Calculated properties

When Cu3Mn3AsSb2 (P3m1) is calculated with DFT (PBE), the computed band gap is 0.00 eV.
We ran DFT (PBEsol) on cobalt nickel silicide (CoNi2Si6) (Immm) and found that its a is 3.782 Å, its unit cell dimension b is 5.334 Å, its lattice constant c is 11.35 Å, its mass density is 5.003 g/cm3, its mean distance to the closest neighbouring atom is 2.302 Å and its shortest Si nearest-neighbour distance is 2.294 Å.
We ran PET-OMat-S (machine-learned potential) on Bi2Mn2O3Se2 (I4/mmm) (+3% uniaxial strain along [100]) (remark: not the ground state) and found that its mean atomic volume is 18.1 Å^3/atom.
When SnCdSeTe (Pm) is calculated with rVV10, the density of states N(E) averaged over approximately EF ± 0.2 eV is 0.132 states/eV per atom.
We ran DFT (PBE) on MnFe6Co (P4/mmm) (P4/mmm order with 0% unlike pairs) and found that its mean atomic volume is 11.4 Å^3/atom.
When CsP4F13 (I-4) (-2.25% uniaxial strain along [001], other dimensions held) is calculated with DFT (PBE), the mean distance to the closest neighbouring atom is 1.755 Å, the shortest P nearest-neighbour distance is 1.610 Å and the longest P bond length in the first coordination shell is 1.647 Å.
We ran DFT (PBEsol) on Ge3Sb2Se3Te3 (C2/m) (+2.4% biaxial strain in the (001) plane) and found that its computed band gap is 0.00 eV.
We ran SevenNet-0 (machine-learned potential) on a sheet of WSSe (+2% biaxial strain in its plane) and found that its lowest q = 0 optical phonon frequency ν_opt (minus sign if imaginary) is 132.4 1/cm.
When intermetallic Ti2TaNi2Al11 (P4mm) (+3% biaxial strain in the (100) plane, other dimensions held) is calculated with PET-OMat-S (machine-learned potential), the ΔE vs. the undeformed cell is 20.74 meV per atom and the average in-plane stress (tensile positive) is 6.810 GPa.
When YSc4GaN6 (C2) is calculated with DFT (PBE), the harmonic average of the effective mass of holes over crystal directions is 0.397 m_0, the Hill-averaged shear modulus GH is 118.6 GPa and the aggregate Young's modulus Y (VRH) is 293.1 GPa.
When platinum palladium iridium silicide (PtPd2IrSi4) (Pm) is calculated with DFT-LDA (remark: doubtful: the k-mesh, or the interpolation on it, may be too coarse), the density of states N(E) averaged over approximately EF ± 0.2 eV is 0.261 states/eV per atom.
We ran rSCAN on HfWN2 (P-6m2) and found that its density of states N(E) averaged over approximately EF ± 0.2 eV is 0.222 states/eV per atom and its mean Fermi velocity ⟨vF⟩ is 2.867 10⁵ m/s.
When lanthanum scandium niobium oxide (LaScNb2O8) (C2) (on the lattice of LaYNb2O8) is calculated with DFT (PBE), the average electron effective mass is 1.61 m_0.
When BaSrHfZrO6 (P42/mmc) is calculated with DFT (PBEsol), the a is 5.861 Å, the lattice constant c is 8.288 Å, the mass density is 6.890 g/cm3 and the mean distance to the closest neighbouring atom is 2.241 Å.
When hafnium(III) chloride (HfCl3) (P6_3/mcm) is calculated with PBE+D3(BJ), the mean atomic volume is 25.4 Å^3/atom.
When tin platinum sulfide (SnPtS4) (P3m1) (+1.6% biaxial strain in the (0001) plane) is calculated with DFT-LDA, the ΔE vs. the undeformed cell is 5.768 meV per atom and the average in-plane stress (tensile positive) is 2.941 GPa.
We ran WC on cubic perovskite lanthanum cobaltate (at 10 GPa) (remark: doubtful) and found that its largest atomic spin magnetic moment is 1.096 μB.
When Mg2AsI (R3m) (+3% uniaxial strain along [11-20]) is calculated with DFT (PBEsol), the a is 4.396 Å, the lattice constant c is 22.04 Å, the mass density is 3.308 g/cm3, the mean distance to the closest neighbouring atom is 2.609 Å, the shortest I nearest-neighbour distance is 2.932 Å and the longest I bond length in the first coordination shell is 3.294 Å.
When 2H-copper aluminum dioxide (-4.5% uniaxial strain along [0001], other dimensions held) is calculated with DFT (PBEsol) (remark: doubtful), the σ_uniaxial (tensile > 0) is -30.12 GPa.
When Ta2SbVO10 (Pm) (at 5 GPa) is calculated with DFT (PBE), the computed band gap is 0.86 eV.
We ran DFT (PBEsol) on lutetium oxyselenide (Lu2O2Se) (P-3m1) (remark: without LO-TO splitting) and found that its highest phonon wavenumber at q = 0 (without LO–TO splitting) is 487 1/cm.
When TiCrO2Br2 (Pmm2) is calculated with DFT-LDA, the density of states N(E) averaged over approximately EF ± 0.2 eV is 0.678 states/eV per atom, the spin polarization P close to the Fermi level is 95.61 % and the largest atomic spin magnetic moment is 3.140 μB.
We ran DFT (PBEsol) on a sheet of ordered In0.5Ga0.5S (+0.5% uniaxial strain along a shortest lattice vector) and found that its electron affinity (EA) is 4.44 eV.
When intermetallic TiV2 (Fd-3m) (+1.5% uniaxial strain along [111], other dimensions held) is calculated with rev-vdW-DF2, the density of states N(E) averaged over approximately EF ± 0.2 eV is 2.739 states/eV per atom.